DFT results

crystal & symmetry & case & theory & remark & result \\
\hline
Au_2 cluster on the clean GaN(10$\bar{1}$0) surface & - & unreacted with the surface & DFT-PBEsol & the same calculation in r2SCAN+rVV10 missed its lab check & energy of the heaped or upright form less the flat-lying form 0.75 eV \\
antipolar o-ZrO$_2$ (Pbca) containing 3.12% Gd and 3.12% Ga on a cation basis plus compensating V_O on 1.56% of the O sublattice & - & zero stress, one Zr$_{30}$GdGaO$_{63}$ special quasirandom structure (SQS) & HSE06 on r2SCAN+rVV10 geometries & not checked against measurements & energy relative to the polar orthorhombic Pca2_1 phase -5.6 meV per formula unit \\
the gas-phase dissociative ionization e⁻ + ZnMe(tBu) → Zn(tBu)⁺ + CH3 + 2 e⁻ & - & - & B2GP-PLYP-D3(BJ)//ωB97X-D3(BJ) & not checked against measurements & 0 K thermochemical threshold energy 9.40 eV \\
an isolated pair of neutral He and Re atoms & - & lowest electronic state found, positive if the Re end is positive & scalar-relativistic r2SCAN & - & net electric dipole at a pair distance of 2.4 Å -1.04 D; net electric dipole at a pair distance of 2.6 Å -0.80 D; net electric dipole at a pair distance of 2.8 Å -0.60 D; net electric dipole at a pair distance of 3 Å -0.43 D; net electric dipole at a pair distance of 3.25 Å -0.28 D \\
reaction Rh(acac)2* → Rh(acac)* + acac* on Al/Rh-terminated RhAl(110) & - & acac: acetylacetonate & r2SCAN+rVV10//rev-vdW-DF2 & this method puts whole depositions too far uphill & reaction energy with each species adsorbed separately -0.23 eV \\
amorphous In-Ga-Zn oxide (In:Ga:Zn = 2:3:1) & - & In atom (neighbours O at 2.13, 2.16, 2.16 and 2.25 Å; nearest metal In at 3.29 Å; 2.28 Å from the defect) with the most spin in its sphere at an O vacancy (charge +1; the missing O was bonded to 2 In and 1 Ga; nearest metals In at 2.3 Å, In at 2.4 Å, Ga at 2.9 Å, In at 3.0 Å and Zn at 3.4 Å) & DFT-r2SCAN & not checked against measurements; a learned potential made the glass; it may ionize in a larger cell; this method's Ga and In couplings were 30 to 70% too small in two measured radicals; the isotropic part lacks core polarization; this form is never the stable one in HSE06 & isotropic ¹¹⁵In HFCC 5795 MHz; smallest-magnitude eigenvalue of the In-115 hyperfine matrix 5739 MHz; principal value of A(¹¹⁵In) with the second-largest magnitude 5745 MHz; principal ¹¹⁵In hyperfine coupling constant of greatest magnitude 5902 MHz \\
gas-phase dissociative ionization e⁻ + Rh(hfac)(C2H4) → Rh(C2H4)⁺ + hfac + 2 e⁻ & - & hfac: hexafluoroacetylacetonato & PBE0-D3(BJ)//ωB97X-D3(BJ) & not checked against measurements & 0 K thermochemical threshold energy 10.80 eV \\
atomic O on the stepped Ru(10-15) surface & - & 1.0 O atoms per nm², energetically preferred site & r2SCAN+rVV10 on rescaled rev-vdW-DF2 geometries & the same calculation in rev-vdW-DF2 missed its lab check on pure metals & O adsorption energy E$_{ads}$ referenced to gas-phase H$_2$O minus H$_2$ (negative values are exothermic) -0.90 eV \\
adsorbed HF on Mo(110) with preadsorbed C at 11.6 atoms/nm² & - & simulation cell of 1.12 nm² in the surface plane & RPBE//rev-vdW-DF2 & the same calculation in rev-vdW-DF2 missed its lab check on clean surfaces; the surface itself rearranges; the layer rearranges into a lower form than its reference; an adsorbed state may be short-lived; the search may have missed a lower arrangement of the layer; may include a further rebuilding of the surface & adsorbate binding energy (negative = attractive) -0.30 eV; change in adsorption energy relative to the clean surface (positive = weaker binding) -0.25 eV \\
amorphous In-Ga-Zn-O (In:Ga:Zn = 3:1:2) & - & O atom (bonded to 2 In and 1 Ga; 3.05 Å from the defect) at interstitial H (charge -1; as H on metal; nearest metals In at 1.7 Å, In at 3.1 Å, In at 3.3 Å, Ga at 3.6 Å and Zn at 3.7 Å) & HSE06 on r2SCAN geometries & such values missed their lab check; a learned potential made the glass; usually not the lowest form at this charge & ¹⁷O C_Q 5.47 MHz \\
loss of one H atom from adsorbed CH$_3$C(CH$_3$)N to the Co/Si-terminated CoSi(100) surface, leaving CH$_3$C(CH$_2$)N* and H* & - & - & harmonic transition-state theory on optB88-vdW//rev-vdW-DF2 & the same calculation in rev-vdW-DF2 missed its lab check on barriers & log₁₀ of the forward rate constant k$_f$ (s⁻¹) at 200 °C 2.7; log₁₀ of the forward rate constant k$_f$ (s⁻¹) at 300 °C 4.3; log₁₀ of the forward rate constant k$_f$ (s⁻¹) at 400 °C 5.4; common logarithm of the rate constant of the back reaction in s⁻¹ per site, at 300 °C and unit coverages 9.6 \\
the reaction cyclo[CH(SiCl3)CHCHCHCH]* → cyclo[CH(SiCl2)CHCHCHCH]* + Cl* on Si-terminated TaSi2(10-12) & - & - & harmonic transition-state theory on rev-vdW-DF2 & this method missed its lab check on barriers & log₁₀ of the forward rate constant k$_f$ (s⁻¹) at 200 °C -1.3; log₁₀ of the forward rate constant k$_f$ (s⁻¹) at 300 °C 1.2; log₁₀ of the forward rate constant k$_f$ (s⁻¹) at 400 °C 3.0; common logarithm of the rate constant of the back reaction in s⁻¹ per site, at 300 °C and unit coverages -7.0; log10 of the probability of reaction per surface impingement from the gas at 300 °C -7.1 \\
reaction AsHBr$_2$(g) + e⁻ → AsHBr⁺(g) + Br⁻(g) + e⁻ & - & - & B2GP-PLYP-D3(BJ)//ωB97X-D3(BJ) & not checked against measurements & 0 K thermochemical threshold energy 8.04 eV \\
the reaction dmap* → CH3N(CH3)CH2C(CH3)O* + H* on Si-terminated NiSi2(111) & - & dmap: 1-dimethylamino-2-propoxide & harmonic transition-state theory on optB88-vdW//rev-vdW-DF2 & the same calculation in rev-vdW-DF2 missed its lab check on barriers; the barrier may be too low, as DFT didn't follow the whole path & log₁₀ of the forward rate constant k$_f$ (s⁻¹) at 200 °C -1.8; log₁₀ of the forward rate constant k$_f$ (s⁻¹) at 300 °C 0.9; log₁₀ of the forward rate constant k$_f$ (s⁻¹) at 400 °C 2.8; common logarithm of the rate constant of the back reaction in s⁻¹ per site, at 300 °C and unit coverages 5.2 \\
rutile SnO$_2$ & P4$_2$/mnm & aluminum dopant on a tin site, charge state -1 & DFT-HSE06 & - & on-site force constant of Al along the softest direction 10.4 eV/Å²; on-site force constant of Al along the intermediate principal axis 12.4 eV/Å²; Al self-force constant along the stiffest principal axis 17.8 eV/Å² \\
Si dangling bond (three O back bonds) near the SiO$_2$/Si(001) interface (model 3) & - & 3.6 Å into the amorphous SiO2 from interface 2, total charge 0, reaction: Si• + H2O → Si-OH + H & LC-ωPBE & one path at one site in one model; the released atom ends up bonded, not free; not checked against measurements & relative energy of the initial state (zero: separated neutral dangling bond and H$_2$O gas molecule) -0.14 eV; apparent activation energy relative to the separated neutral dangling bond and gas-phase H$_2$O 0.88 eV \\